Task: estimate the r²SCAN result for Sr3Mg2Li2As4 (P-3m1).
Answer: mean electron mass 0.41 electron masses

Q: What does rVV10 give for monoclinic C₆N₆Te₃ (P2₁/m)?
A: The mean electron mass is 0.59 electron masses.

Q: What does r²SCAN give for trigonal ordered MgS₀.₁₂₅Se₀.₈₇₅ (P3m1)?
A: The mean electron mass is 0.23 electron masses.

Q: What does GGA-PBEsol give for rhombohedral sodium trichloride (R-3m) (+0.5% uniaxial strain along [1-100])?
A: The mean electron mass is 0.73 electron masses.